Computed values

Cs2BaSn2S4 (space group C2/m), neutral point defect v_S (6-fold site), 27 atoms per supercell, pure elements as reference / rev-vdW-DF2 (remark: doubtful: it includes the strain energy of another functional's geometry) / formation energy 2.5 eV
LaIrRhSnP (space group P4/nmm) / PET-OMat-S (machine-learned potential) / arithmetic mean of the Voigt and Reuss shear moduli 58.68 GPa / Hill-averaged Young's modulus 154.3 GPa / elastic tensor component C11 190.6 GPa / elastic tensor component C12 116.5 GPa / elastic tensor component C13 108.9 GPa / elastic tensor component C33 197.9 GPa
ScGe (space group P21/m) / r2SCAN meta-GGA / theoretical band gap 0.0 eV
Y8Sb3PTe4 (space group R-3m), neutral point defect v_Sb, 32-atom host supercell / SOGGA / density of states N(E) averaged over approximately EF ± 0.4 eV 0.456 states/eV per atom
IrNi2RuCu2 (space group C2/m) / r2SCAN meta-GGA / density of states N(E) averaged over approximately EF ± 0.4 eV 1.002 states/eV per atom
(001)-oriented Rh2Sn surface (space group Pnma), 4.0 Å thin film / r2SCAN meta-GGA / vacuum work function 4.6 eV
Sr2Pb4TeSe5 (space group C2) / HSE12s (remark: doubtful: it includes the strain energy of another functional's geometry) / energy of mixing ΔE_mix (reference states: SrPb2Te3 and SrPb2Se3, both in space group Immm) 10.30 meV per atom
MgLaRu2Ge2 (space group P4mm), neutral point defect Ge_Mg, 24 atoms per supercell, pure elements as reference / HSE06 hybrid DFT (remark: doubtful: it includes the strain energy of another functional's geometry) / formation energy 1.0 eV
Zr3TiS8, neutral Zr vacancy in a sheet, 36-atom cell, from the pure elements / r2SCAN+D3(BJ)-ATM (remark: doubtful: it includes the strain energy of another functional's geometry) / formation energy 7.1 eV
Y2Ru3RhSi4 (space group P-4m2) / r2SCAN meta-GGA / density of states N(E) averaged over approximately EF ± 0.4 eV 0.409 states/eV per atom
Ti3S (space group Cmcm) / DFT (PBEsol) / compression modulus 153 GPa
Mn2Zr2CGe2 (space group I4/mmm), (100) surface, 9.5 Å film / HSE06 hybrid DFT / vacuum work function 4.0 eV